Computed values

1. adlayer of hfac on Al/Cu-terminated η2-CuAl(001) (axes b < c < a), 1.48 nm² cell, hfac: hexafluoroacetylacetonate: optB88-vdW//rev-vdW-DF2 (remark: not checked against measurements; at best metastable in rev-vdW-DF2) mean formation energy per adsorbate (0.7 per nm², against H2O(g), CH4(g), HF(g) and H2(g)) 6.11 eV, mean formation energy per adsorbate (2.0 per nm², against H2O(g), CH4(g), HF(g) and H2(g)) 6.38 eV
2. an adlayer of atomic Cu on Al/Cu-terminated θ-CuAl2(101), 1.41 nm² cell: rev-vdW-DF2 (remark: not checked against measurements; the surface itself rearranges) mean formation energy per adsorbate (6.4 per nm², against Cu(s)) -0.12 eV, mean formation energy per adsorbate (23.4 per nm², against Cu(s)) 0.07 eV
3. adlayer of IrCp on Ir(100), surface cell area 1.19 nm²: r²SCAN+rVV10//rev-vdW-DF2 (remark: not checked against measurements) mean formation energy per adsorbate (0.8 per nm², against Ir(s), CH4(g) and H2(g)) 4.31 eV, mean formation energy per adsorbate (1.7 per nm², against Ir(s), CH4(g) and H2(g)) 4.39 eV, mean formation energy per adsorbate (2.5 per nm², against Ir(s), CH4(g) and H2(g)) 4.54 eV, mean formation energy per adsorbate (3.4 per nm², against Ir(s), CH4(g) and H2(g)) 4.60 eV, mean formation energy per adsorbate (4.2 per nm², against Ir(s), CH4(g) and H2(g)) 5.26 eV
4. adsorbed NH on the (100) surface of rhodium, surface cell area 1.16 nm²: r²SCAN+rVV10//rev-vdW-DF2 (remark: the surface itself rearranges; lies above a mixture of thinner and denser layers in rev-vdW-DF2) mean formation energy per adsorbate (10.3 per nm², against NH3(g) and H2(g)) 0.23 eV